DFT-PBE gives trigonal GaAl2N3 [P3m1] a mean electron effective mass of 0.24 electron masses.